{"formula": "YScAlN3", "sg": "P3m1, #156", "xc": "GGA-PBE", "elastic Debye temperature [K]": 719.3}
{"formula": "RuSi2", "sg": "Fm-3m, #225", "case": "in the NiSi2 lattice", "xc": "DFT-LDA", "lowest optical phonon at the zone centre (negative if imaginary) [cm⁻¹]": 367.3}
{"formula": "InGaTe2", "sg": "P-6m2", "xc": "r2SCAN+D3(BJ)", "calculated band gap [eV]": 0.59}
{"formula": "Ti2GeO6", "sg": "C2, #5", "xc": "GGA-PBEsol", "lowest optical phonon at the zone centre (negative if imaginary) [cm⁻¹]": 80.63}